First-principles data

tetragonal Hf1 Pt1 Ru1 Si2 (100) surface (I-4m2, No. 119), 3.9 Å film
functional: DFT (LDA)
remark: doubtful: it includes the strain energy of another functional's geometry
surface energy: 2.09 J/m2